monolayer SnSe2 on a polar monolayer of CuInP2Se6, √3×√3 on 1×1 cells, rotated by 30°, the polar layer strained to fit, as the polar layer's dipole switches from away from SnSe2 to toward it by HSE06-D3(BJ) on r²SCAN+rVV10 geometries (remark: not checked against measurements) → change in the electrostatic potential step (vacuum above minus below) 0.699 V
heterostructure of monolayer MoS2 on polar monolayer CuGaP2Se6, 2×2 on 1×1 cells, the polar layer strained to fit, as the polar layer's dipole switches from away from MoS2 to toward it by HSE06-D3(BJ) on r²SCAN+rVV10 geometries (remark: not checked against measurements) → change in the electrostatic potential step (vacuum above minus below) 0.679 V
heterostructure of monolayer GaS on polar monolayer CuInP2S6, √3×√3 on 1×1 cells, rotated by 30°, the polar layer strained to fit, as the polar layer's dipole switches from away from GaS to toward it by HSE06-D3(BJ) on r²SCAN+rVV10 geometries (remark: not checked against measurements) → change in the electrostatic potential step (vacuum above minus below) 1.087 V
heterostructure of monolayer PtS2 on polar monolayer CuInP2S6, √3×√3 on 1×1 cells, rotated by 30°, the polar layer strained to fit, as the polar layer's dipole switches from away from PtS2 to toward it by HSE06-D3(BJ) on r²SCAN+rVV10 geometries (remark: not checked against measurements) → change in the electrostatic potential step (vacuum above minus below) 1.139 V